Simulation summary

Q: What does DFT-r2SCAN give for the (001) surface of tetragonal TaAl₃ (I4/mmm, #139) (D022 structure, 17.0 Å slab, relaxed in the 1×1 cell, cut between atomic planes 2.12 Å apart, with Al outermost on one side and Ta and Al on the other, on the side cut with Al outermost, for the Al atom 2.10 Å below the outermost atom)?
A: The vertical shift from the bulk lattice site (positive towards the vacuum) is 0.00 Å, the in-plane displacement from the bulk position is 0.00 Å, the partial charge from Bader analysis is 0.63 e and the shortest aluminum-tantalum distance is 2.711 Å.

Task: estimate the DFT-r2SCAN result for the (111) surface of cubic NbC (Fm3̄m, #225) (slab thickness 15.5 Å, surface cell 1×1, ions relaxed, plane spacing d = 1.29 Å at the cut, as-cut terminations C and Nb, C side, C atom at depth 2.46 Å (outermost atom at 0)).
Answer: vertical shift from the bulk lattice site (positive towards the vacuum) -0.07 Å, in-plane displacement from the bulk position 0.00 Å, partial charge from Bader analysis -1.72 e and shortest carbon-niobium distance 2.171 Å

Task: estimate the DFT-PBEsol result for the A step (close-packed, with a square microfacet) on the (111) surface of NiSi2 (fluorite structure, unreconstructed, terrace ending in a whole Si-Ni-Si layer, one layer high, from the vicinal (223) surface with terraces 15.4 Å wide, second lowest-energy edge termination in PBEsol at midway chemical potentials, whose least coordinated atom is Si with 5 neighbours, with 1 more Si atom per period than the crystal and its terraces would have, for the Si atom with 8 neighbours within 2.80 Å).
Answer: outward displacement from the bulk position normal to the vicinal surface 0.08 Å and average bond length change relative to bulk 0.5 %

Q: What does DFT-PBEsol give for the surface step with line direction [001] on the (110) plane of WSi₂ (C11b structure, unreconstructed, one layer high, from the vicinal (310) surface with terraces 4.5 Å wide, mean over the Si atoms with 8 neighbours within 3.13 Å)?
A: The outward displacement from the bulk position normal to the vicinal surface is -0.01 Å and the average bond length change relative to bulk is -1.1 %.

Task: estimate the DFT-PBEsol result for the close-packed steps (A and B in turn) on the (0001) surface of Co (P63/mmc) (unreconstructed, one layer high, from the vicinal (01-16) surface with terraces 6.4 Å wide, mean of two alternating steps, mean over the Co atoms with 9 neighbours within 2.92 Å).
Answer: outward displacement from the bulk position normal to the vicinal surface -0.05 Å, average bond length change relative to bulk -1.1 %, centroid of the occupied d-projected DOS with respect to EF -2.05 eV and local magnetic moment 1.70 μ_B

Q: What does DFT-PBEsol give for the surface step with line direction [11̄2] on the (110) plane of cubic Cu (Fm3̄m, #225) (stepped (13 11 1̄) face without reconstruction, monolayer steps, 12.4 Å terrace width, 8-coordinate Cu atom counting bonds up to 3.03 Å)?
A: The outward displacement from the bulk position normal to the vicinal surface is -0.02 Å, the average bond length change relative to bulk is -1.1 % and the centroid of the occupied d-projected DOS with respect to EF is -2.47 eV.

Task: estimate the DFT-PBEsol result for the step along [001] on the (110) surface of NiAl (Pm-3m) (unreconstructed, one layer high, from the vicinal (320) surface with terraces 10.1 Å wide, lowest-energy edge termination in PBEsol at midway chemical potentials, whose least coordinated atom is Al with 8 neighbours, with 0.5 more Al atoms per period than the crystal and its terraces would have, mean over the Ni atoms with 10 neighbours within 2.98 Å).
Answer: outward displacement from the bulk position normal to the vicinal surface -0.15 Å, average bond length change relative to bulk -2.0 % and centroid of the occupied d-projected DOS with respect to EF -2.07 eV

Task: estimate the DFT-PBEsol result for the ledge along [010] on the (100) surface terminated by the Al layer of cubic RuAl (Pm3̄m, #221) (unreconstructed, one layer high, from the vicinal (401) surface with terraces 11.9 Å wide, second lowest-energy edge termination in PBEsol at midway chemical potentials, whose least coordinated atom is Al with 8 neighbours, with 0.5 fewer Al atoms per period than the crystal and its terraces would have, mean over the Ru atoms with 13 neighbours within 3.09 Å).
Answer: outward displacement from the bulk position normal to the vicinal surface 0.07 Å, average bond length change relative to bulk -0.5 % and centroid of the occupied d-projected DOS with respect to EF -2.36 eV

Task: estimate the DFT-r2SCAN result for the (110) surface of Al3Sc (Pm-3m) (L12 structure, 17.3 Å slab, relaxed in the 1×1 cell, cut between atomic planes 1.44 Å apart, with Al and Sc outermost on one side and Al on the other, on the side cut with Al and Sc outermost, for the Al atom 1.39 Å below the outermost atom).
Answer: vertical shift from the bulk lattice site (positive towards the vacuum) 0.08 Å, in-plane displacement from the bulk position 0.01 Å, partial charge from Bader analysis -0.53 e and minimum Al-Al distance 2.855 Å

Q: What does DFT-r2SCAN give for the (010) surface of orthorhombic NiSi (Pnma, #62) (MnP-type structure, axes b < a < c, 16.7 Å slab, relaxed in the 1×1 cell, cut between atomic planes 1.67 Å apart, with Ni and Si outermost on both sides, for the Si atom 1.62 Å below the outermost atom)?
A: The vertical shift from the bulk lattice site (positive towards the vacuum) is 0.00 Å, the in-plane displacement from the bulk position is 0.04 Å, the partial charge from Bader analysis is 0.68 e and the shortest silicon-nickel distance is 2.222 Å.

Task: estimate the DFT-r2SCAN result for the (211) surface of cubic ZrC (Fm3̄m, #225) (15.4 Å slab, relaxed in the 1×1 cell, a cut that shares one atomic plane's atoms between the two sides, with C outermost on one side and Zr on the other, on the side cut with Zr outermost, for the outermost Zr atom) (remark: may depend on the slab's thickness; a molecule has left the face, so the crystal has begun to decompose; r2SCAN probably overstates the clean faces' magnetism).
Answer: vertical shift from the bulk lattice site (positive towards the vacuum) -0.17 Å, in-plane displacement from the bulk position 0.07 Å, partial charge from Bader analysis 1.37 e, shortest zirconium-carbon distance 2.205 Å and local magnetic moment 0.24 μ_B

Q: What does DFT-PBEsol give for the A step (close-packed, with a square microfacet) on the (111) surface of Rh (Fm-3m) (unreconstructed, one layer high, from the vicinal (223) surface with terraces 10.8 Å wide, for the Rh atom with 10 neighbours within 3.20 Å)?
A: The outward displacement from the bulk position normal to the vicinal surface is 0.04 Å, the average bond length change relative to bulk is -0.1 % and the centroid of the occupied d-projected DOS with respect to EF is -2.69 eV.

Task: estimate the DFT-r2SCAN result for the (001) surface of monoclinic HfO₂ (P2₁/c, #14) (baddeleyite structure, axes a < b < c, β = 100°, 15.6 Å slab, relaxed in the 1×1 cell, cut between atomic planes 0.21 Å apart, with O outermost on both sides, for the O atom 0.37 Å below the outermost atom).
Answer: vertical shift from the bulk lattice site (positive towards the vacuum) 0.22 Å, in-plane displacement from the bulk position 0.16 Å, partial charge from Bader analysis -1.30 e and shortest oxygen-hafnium distance 1.999 Å

Task: estimate the DFT-r2SCAN result for the (100) surface of cubic TiC (Fm3̄m, #225) (Ti site 2.21 Å under the highest surface atom, optimized 1×1 slab, 17.3 Å thick, cut between layers with spacing d = 2.16 Å, Ti + C termination at both top and bottom).
Answer: vertical shift from the bulk lattice site (positive towards the vacuum) -0.02 Å, in-plane displacement from the bulk position 0.00 Å, partial charge from Bader analysis 1.77 e and shortest titanium-carbon distance 2.132 Å

Task: estimate the DFT-PBEsol result for the step along [1-11] on the (110) surface of MoSi2 (C11b structure, unreconstructed, one layer high, from the vicinal (4 3 -1) surface with terraces 13.7 Å wide, third lowest-energy edge termination in PBEsol at midway chemical potentials, whose least coordinated atom is Mo with 5 neighbours, with 1 fewer Si atom per period than the crystal and its terraces would have, mean over the Si atoms with 8 neighbours within 3.13 Å).
Answer: outward displacement from the bulk position normal to the vicinal surface -0.03 Å and average bond length change relative to bulk -0.1 %

Q: What does DFT-r2SCAN give for the (311) surface of cubic Si (Fd3̄m, #227) (slab thickness 18.0 Å, relaxed 1×1 surface cell, interlayer spacing at the cut 0.41 Å, Si at a depth of 2.49 Å from the outermost atom)?
A: The vertical shift from the bulk lattice site (positive towards the vacuum) is 0.01 Å, the in-plane displacement from the bulk position is 0.00 Å, the partial charge from Bader analysis is -0.01 e and the minimum Si-Si distance is 2.366 Å.

Q: What does DFT-PBEsol give for the A step (close-packed, with a square microfacet) on the (111) surface of Ir (Fm-3m) (unreconstructed, one layer high, from the vicinal (557) surface with terraces 13.3 Å wide, for the Ir atom with 7 neighbours within 3.25 Å)?
A: The outward displacement from the bulk position normal to the vicinal surface is -0.14 Å, the average bond length change relative to bulk is -2.2 % and the centroid of the occupied d-projected DOS with respect to EF is -2.83 eV.

Task: estimate the DFT-PBEsol result for the step along [011] on the (100) surface of TiN (Fm-3m) (unreconstructed, one layer high, from the vicinal (7 -1 1) surface with terraces 10.4 Å wide, second lowest-energy edge termination in PBEsol at midway chemical potentials, whose least coordinated atom is Ti with 3 neighbours, with 0.5 fewer N atoms per period than the crystal and its terraces would have, for the Ti atom with 3 neighbours within 2.53 Å).
Answer: outward displacement from the bulk position normal to the vicinal surface -0.17 Å, average bond length change relative to bulk -6.3 % and centroid of the occupied d-projected DOS with respect to EF -2.84 eV

Q: What does DFT-PBEsol give for the surface step with line direction [010] on the (100) plane of cubic Al (Fm3̄m, #225) (average over 8-fold coordinated Al atoms (neighbors within 3.41 Å) on the stepped (401) surface with 8.0 Å wide terraces and unreconstructed single-layer steps)?
A: The outward displacement from the bulk position normal to the vicinal surface is 0.01 Å and the average bond length change relative to bulk is 0.0 %.

Task: estimate the DFT-r2SCAN result for the (111) surface of cubic CaF₂ (Fm3̄m, #225) (fluorite-type structure, 15.7 Å slab, relaxed in the 1×1 cell, cut between atomic planes 1.57 Å apart, with F outermost on both sides, for the F atom 1.59 Å below the outermost atom).
Answer: vertical shift from the bulk lattice site (positive towards the vacuum) -0.02 Å, in-plane displacement from the bulk position 0.00 Å, partial charge from Bader analysis -0.85 e and shortest fluorine-calcium distance 2.336 Å

Q: What does DFT-r2SCAN give for the (111) surface of TiAl (P4/mmm) (L10 structure, 16.2 Å slab, relaxed in the 1×1 cell, cut between atomic planes 2.31 Å apart, with Ti and Al outermost on both sides, for the Ti atom 2.39 Å below the outermost atom) (remark: r2SCAN probably overstates the clean faces' magnetism)?
A: The vertical shift from the bulk lattice site (positive towards the vacuum) is 0.00 Å, the in-plane displacement from the bulk position is 0.02 Å, the partial charge from Bader analysis is 0.74 e, the minimum Ti-Ti distance is 2.697 Å and the local magnetic moment is 0.31 μ_B.

Task: estimate the DFT-PBEsol result for the loosely packed step along the [112̄] direction on the (111) facet of CoSi₂ (fluorite structure, unreconstructed, Si-Co-Si trilayer-terminated terraces, single-layer step, vicinal (153) surface, terrace width 5.6 Å, most stable edge termination in PBEsol at mid-range chemical potentials, lowest-coordinated atom 5-fold Si, 1 excess Si per period relative to bulk and terraces, for the 6-fold coordinated Co atom (cutoff 2.76 Å)).
Answer: outward displacement from the bulk position normal to the vicinal surface -0.03 Å, average bond length change relative to bulk -1.4 % and centroid of the occupied d-projected DOS with respect to EF -2.08 eV

Task: estimate the DFT-r2SCAN result for the (111) surface of cubic CeO₂ (Fm3̄m, #225) (fluorite-type structure, 15.7 Å slab, relaxed in the 1×1 cell, cut between atomic planes 1.57 Å apart, with O outermost on both sides, for the O atom 1.55 Å below the outermost atom).
Answer: vertical shift from the bulk lattice site (positive towards the vacuum) -0.03 Å, in-plane displacement from the bulk position 0.00 Å, partial charge from Bader analysis -1.18 e and shortest oxygen-cerium distance 2.326 Å

Task: estimate the DFT-r2SCAN result for the (110) surface of cubic BaF₂ (Fm3̄m, #225) (fluorite-type structure, 15.3 Å slab, relaxed in the 1×1 cell, cut between atomic planes 2.19 Å apart, with Ba and F outermost on both sides, for the outermost F atom).
Answer: vertical shift from the bulk lattice site (positive towards the vacuum) -0.07 Å, in-plane displacement from the bulk position 0.11 Å, partial charge from Bader analysis -0.86 e and shortest fluorine-barium distance 2.622 Å